Simulation summary

formula, system, theory, remark, energy of the +1/-1 transition level relative to the valence-band edge of GaAs [eV], CTL (+1/-1) depth below the GaAs CBM [eV], (+1/-1) charge transition level above the VBM of amorphous HfO2 [eV], energy from the +1/-1 transition level up to the amorphous HfO2 CBM [eV]
near-interface H interstitial at HfO2 on GaAs(110), "5.4 Å into the amorphous HfO2 from interface 1, the upper (110) face of GaAs against HfO2, bonded to 1 O at charge +1, bonded to 2 Hf at charge -1", hybrid DFT (HSE06), one site in one model; this method missed its lab check, 0.14, 1.11, 3.55, 2.01